First-principles data

compound & symmetry & system & method & result \\
\hline
sodium lithium indium telluride NaLiIn$_{2}$Te$_{4}$ & I$\bar{4}$ & +4.5% shear strain between [001] and [100] & GGA-PBEsol & lowest zone-center optical phonon frequency (negative if imaginary) 31.00 1/cm; relative permittivity ε$_{r}$ (electronic contribution, averaged over directions) 6.849; static refractive index n(0) averaged over directions 2.617 \\
Pb2TiSe2S2 & Fmm2 & - & PET-OMat-S (machine-learned potential) & lowest zone-center optical phonon frequency (negative if imaginary) 38.83 1/cm \\
indium vanadium oxide InVO$_{4}$ & I4$_{1}$/a & on the lattice of ScVO4 & PET-MAD-S 1.6 (machine-learned potential) & lowest zone-center optical phonon frequency (negative if imaginary) 138.7 1/cm \\
BeCd3S4 & P-43m & +1% biaxial strain in the (001) plane, other dimensions held & GGA-PBEsol & lowest zone-center optical phonon frequency (negative if imaginary) 57.15 1/cm; relative permittivity ε$_{r}$ (electronic contribution, averaged over directions) 6.151; static refractive index n(0) averaged over directions 2.480; birefringence Δn (n$_{e}$ − n$_{o}$) -0.006 \\
Na2TlInBr4 & P2/m & - & MACE-MPA-0 (machine-learned potential) & lowest zone-center optical phonon frequency (negative if imaginary) 27.43 1/cm \\
scandium copper selenide ScCuSe$_{2}$ & R$\bar{3}$m & - & PET-OMat-S (machine-learned potential) & lowest zone-center optical phonon frequency (negative if imaginary) 75.68 1/cm \\
CaLiYIn intermetallic & F$\bar{4}$3m & - & BEEF-vdW & lowest zone-center optical phonon frequency (negative if imaginary) 114.2 1/cm \\
GeSb$_{2}$S$_{2}$Te$_{2}$ & R3m & +1.2% shear strain between [11-20] and [0001] & r2SCAN+rVV10 & lowest zone-center optical phonon frequency (negative if imaginary) 25.08 1/cm \\